Simulation summary

With PET-OMat-S (machine-learned potential), we obtain for ordered InP₀.₇₅As₀.₂₅ (space group Cm) a lowest zone-center optical phonon frequency (negative if imaginary) of 47.12 cm⁻¹.
Calculations on 1T-HfS2 (space group P-3m1) (+1% biaxial strain in the (0001) plane) with LDA yield a lowest zone-center optical phonon frequency (negative if imaginary) of 152.7 cm⁻¹.
Calculations on ordered Sc₀.₅Al₀.₅N (space group P4/mmm) with SevenNet-0 (machine-learned potential) yield a lowest zone-center optical phonon frequency (negative if imaginary) of -172.6 cm⁻¹.
With PET-MAD-S 1.6 (machine-learned potential), we obtain for CdBiO₂Cl (space group Cmcm) a lowest zone-center optical phonon frequency (negative if imaginary) of -55.82 cm⁻¹.
Calculations on a 2D slab of CdF₂ with GGA-PBE yield a lowest zone-center optical phonon frequency (negative if imaginary) of 226.6 cm⁻¹.
Calculations on ThRh₂Si₂ (space group I4/mmm) with GGA-PBEsol yield a lowest zone-center optical phonon frequency (negative if imaginary) of 118.3 cm⁻¹.
Calculations on ordered Mg₀.₅Zn₀.₅O (space group P-3m1) (under uniaxial strain of -2.4% in the [11-20] direction) with rigid-ion Morse (force field) yield a lowest zone-center optical phonon frequency (negative if imaginary) of 89.33 cm⁻¹.
With PBE+D3(BJ), we obtain for HfS3 (space group P21/m) (+4.5% biaxial strain in the (001) plane, other dimensions held) a lowest zone-center optical phonon frequency (negative if imaginary) of 60.02 cm⁻¹.
Calculations on BaMgSe₂ (space group R-3m) (pressure: 6 GPa) with MACE-MPA-0 (machine-learned potential) yield a lowest zone-center optical phonon frequency (negative if imaginary) of 112.0 cm⁻¹.
Calculations on PbTi₂SnO₆ (space group P4/mmm) with MACE-MPA-0+D3(BJ) (machine-learned potential) yield a lowest zone-center optical phonon frequency (negative if imaginary) of -172.2 cm⁻¹.
Calculations on MnFeNi₆ (space group Pmm2) with MEAM (force field) yield a lowest zone-center optical phonon frequency (negative if imaginary) of 140.5 cm⁻¹.
With PBE+D3, we obtain for S (space group P3₁21) a lowest zone-center optical phonon frequency (negative if imaginary) of 117.6 cm⁻¹.
With PBEsol+D3(BJ), we obtain for normal spinel Mg2TiO4 (space group Fd-3m) a lowest zone-center optical phonon frequency (negative if imaginary) of 198.1 cm⁻¹, an ε∞ (isotropic average) of 3.821, a static refractive index n(0) averaged over directions of 1.955 and an extraordinary minus ordinary refractive index of 0.000. As measured, Mg2TiO4 (Fd-3m) has a refractive index of 1.959 (cubic, at 589 nm).
Calculations on trigonal BaSi₂ (space group P-3m1) (+3% shear deformation between [11-20] and [0001]) with GGA-PBE yield a lowest zone-center optical phonon frequency (negative if imaginary) of 124.9 cm⁻¹.
With GFN1-xTB (tight binding), we obtain for a sheet of NbS2 (+3% biaxial strain in its plane) a lowest zone-center optical phonon frequency (negative if imaginary) of 166.7 cm⁻¹.
Calculations on BaCaAsI (space group Pmm2) with PET-OMat-S (machine-learned potential) yield a lowest zone-center optical phonon frequency (negative if imaginary) of 24.16 cm⁻¹.
Calculations on HgZnSe2 (space group R3m) with PET-OMat-S (machine-learned potential) yield a lowest zone-center optical phonon frequency (negative if imaginary) of 33.63 cm⁻¹.
Calculations on TiGeO₄ (space group Pmn2₁) with GGA-PBE yield a lowest zone-center optical phonon frequency (negative if imaginary) of 68.91 cm⁻¹, an ε∞ (isotropic average) of 6.019 and a static refractive index n(0) averaged over directions of 2.453.
Calculations on SrPbSi₂O₆ (space group P4/mmm) with GGA-PBE yield a lowest zone-center optical phonon frequency (negative if imaginary) of 110.1 cm⁻¹.
With SevenNet-0 (machine-learned potential), we obtain for ordered Sc₀.₅In₀.₅N (space group P4/mmm) (under uniaxial strain of +3% in the [001] direction) a lowest zone-center optical phonon frequency (negative if imaginary) of 153.4 cm⁻¹.
With r²SCAN, we obtain for NiCu2Al (space group F-43m) a lowest zone-center optical phonon frequency (negative if imaginary) of 177.5 cm⁻¹.
With MACE-MPA-0 (machine-learned potential), we obtain for YGa2N3 (space group Cmcm) a lowest zone-center optical phonon frequency (negative if imaginary) of -282.7 cm⁻¹.
Calculations on MgPbS₂ (space group R3m) with PET-MAD-S 1.6 (machine-learned potential) yield a lowest zone-center optical phonon frequency (negative if imaginary) of 33.87 cm⁻¹.
With PBE+D3(BJ), we obtain for ordered W₀.₅Mo₀.₅O₂ (space group P-6m2) (under uniaxial strain of +0.5% in the [1-100] direction) a lowest zone-center optical phonon frequency (negative if imaginary) of 24.44 cm⁻¹.